a free-standing (-111) film of 6 cation layers cut from monoclinic (P21/c) ZrO2, bare, doped with 1 Sn for Zr per 44 Å² cell, dopants in the second cation layer by r2SCAN+rVV10 (remark: this method missed its lab check) -> segregation energy from the film's middle (negative if favorable) -0.052 eV per Sn